{"compound": "delafossite silver indium oxide", "system": "Ir-on-In substitution (Ir_In), sublattice concentration 1/7", "method": "DFT-HSE06", "calculated gap between filled and empty levels [eV]": 0.972}